{"compound": "NiAs-type magnesium sulfide", "space_group": "No. 194", "system": "substitutional Ag impurity at the Mg site, sublattice concentration 1/18", "method": "GGA-PBEsol", "a-axis lattice constant [angstrom]": 3.632, "cell parameter along the c axis [angstrom]": 6.126, "⟨d_NN⟩ (dopant site, 6-fold coordination) [angstrom]": 2.643, "lattice volume change on a per-atom basis [%]": 0.282}
{"compound": "rock-salt HfN", "space_group": "Fm-3m", "system": "H substituting for N, 1 in 16", "method": "GGA-PBE", "a-axis lattice constant [angstrom]": 4.533, "⟨d_NN⟩ (dopant site, 6-fold coordination) [angstrom]": 2.248, "lattice volume change on a per-atom basis [%]": -0.081}
{"compound": "rhombohedral Ti3Hf2C2N3", "space_group": "No. 160", "system": "substitutional W impurity at the Hf site (site 1 of 2), sublattice concentration 1/8", "method": "GGA-PBEsol", "a-axis lattice constant [angstrom]": 3.092, "cell parameter along the c axis [angstrom]": 37.58, "⟨d_NN⟩ (dopant site, 6-fold coordination) [angstrom]": 2.196, "lattice volume change on a per-atom basis [%]": -0.877}
{"compound": "Ba3SrSi8", "space_group": "C2/m", "system": "Ge substituting for Si (site 3 of 4), 1 in 24", "method": "GGA-PBEsol", "a-axis lattice constant [angstrom]": 12.53, "cell parameter along the b axis [angstrom]": 4.029, "cell parameter along the c axis [angstrom]": 12.49, "⟨d_NN⟩ (dopant site, 3-fold coordination) [angstrom]": 2.478, "lattice volume change on a per-atom basis [%]": 0.467}